DFT results

We ran HSE on 2H-SiC (under biaxial strain of +0.75% in the (11-20) plane) and found that its calculated E_gap is 3.13 eV. Measurements on unstrained SiC (2H, P63mc) find a band gap of 3.2 eV. We ran r2SCAN+SOC on LaCaN4 (space group #5) and found that its electronic DOS in a window of about ±0.2 eV centered on the Fermi energy is 0.479 states/eV per atom. We ran r²SCAN on hexagonal ZnS (applied [0001]–[11-20] shear of +6.75%) and found that its calculated E_gap is 2.66 eV. Measurements on unstrained ZnS (2H, P63mc) find a band gap of 3.91 eV (2 K, gap at Gamma). When Sn2As2STe4 (space group #164) is calculated with rVV10, the volume is 29.5 Å³ per atom. We ran GGA-PBEsol on Pd5TiSb (space group #123) and found that its electronic DOS in a window of about ±0.2 eV centered on the Fermi energy is 0.582 states/eV per atom, its Hill shear modulus is 55.29 GPa, its modulus of elasticity (Hill average) is 149.3 GPa, its elastic stiffness coefficient c11 is 214.9 GPa, its elastic stiffness coefficient c12 is 143.4 GPa and its elastic stiffness coefficient c13 is 138.8 GPa. We ran LDA on Ti3SSe3Te2 (space group #156) and found that its electronic DOS in a window of about ±0.2 eV centered on the Fermi energy is 0.431 states/eV per atom. We ran HSE on Al4MoTi3 (space group #12) and found that its enthalpy of formation is -0.41 eV atom⁻¹. We ran vdW-DF2 on ordered Mg0.5Hg0.25Zn0.25Te0.75S0.25 (space group #8) and found that its volume is 32.9 Å³ per atom.